DFT results

At the PET-MAD-S 1.6 (machine-learned potential) level, the magnesium aluminum boride MgAlB4 [P6/mmm, hexagonal] shows a volume of 8.8 Å³/atom.